{"formula": "W", "sg": "Im3̄m, no. 229", "case": "randomly placed Br atoms on W sites, 3.0 per 100 lattice sites", "xc": "DFT-PBEsol", "shortest distance from Br to the nearest Br [Å]": 2.87, "shortest distance from Br to the nearest W [Å]": 2.45, "shortest distance from W to the nearest W [Å]": 2.65}